Computed values

Formula & Symmetry & System & Functional & Result \\
\hline
ordered Na0.5Li0.5Bi & Fm-3m & - & r²SCAN+rVV10 & plasma energy (minimum over polarisation directions) 8.74 eV; fraction of incident solar radiation absorbed by a flat surface 4 %; −ε′/ε″ (800 nm) 10.53; intermediate principal plasma energy normalized to the largest 1 \\
PbPd4Li3 & P4/mmm & wavelength: 633, thickness: 10 & r²SCAN & plasma energy (minimum over polarisation directions) 5.12 eV; R at 633 nm 66 %; −ε′/ε″ (633 nm) 0.76; lightness L* 82; CIELAB a* 1; CIELAB yellow-blue coordinate b* 5 \\
Ca2N & R-3m & - & r²SCAN+rVV10 & plasma energy (minimum over polarisation directions) 0.90 eV; fraction of incident solar radiation absorbed by a flat surface 67 %; −ε′/ε″ (1550 nm) 4.44; R at 1550 nm 66 %; visible light transmission (VLT) at 10 nm film thickness 68 %; difference in %R between polarizations (λ = 1550 nm) 76 points \\
YPd2Ga3 & P6/mmm & wavelength: 633, thickness: 10 & r²SCAN & plasma energy (minimum over polarisation directions) 5.68 eV; R at 633 nm 49 %; −ε′/ε″ (633 nm) 0.00; lightness L* 77; CIELAB a* -4; CIELAB yellow-blue coordinate b* 8 \\
CdHg2 & I4/mmm & wavelength: 413, thickness: 10 & r²SCAN & plasma energy (minimum over polarisation directions) 7.36 eV; intermediate principal plasma energy normalized to the largest 0.85; R at 413 nm 70 %; −ε′/ε″ (413 nm) 0.73; lightness L* 89; CIELAB a* 1 \\
Sn2Na & P6/mmm & - & r²SCAN & plasma energy (minimum over polarisation directions) 3.98 eV; fraction of incident solar radiation absorbed by a flat surface 27 %; −ε′/ε″ (555 nm) 0.61; R at 555 nm 76 %; visible light transmission (VLT) at 10 nm film thickness 16 %; difference in %R between polarizations (λ = 555 nm) 26 points \\
PtMgLiGe & F-43m & wavelength: 633, thickness: 10 & PBEsol & plasma energy (minimum over polarisation directions) 6.26 eV; photon-energy span of the optically clear window above the lowest-lying plasmon mode 0.00 eV; R at 633 nm 22 %; −ε′/ε″ (633 nm) 0.00; lightness L* 58; CIELAB a* -4 \\
ZrBr2Cl & Cmcm & wavelength: 633, thickness: 10 & r²SCAN+rVV10 & plasma energy (minimum over polarisation directions) 0.25 eV; photon energy at which transitions between bands give an ε2 of 1 3.97 eV; photon-energy span of the optically clear window above the lowest-lying plasmon mode 2.69 eV; −ε′/ε″ (633 nm) 0.00; photon-energy span of the hyperbolic band 1.80 eV \\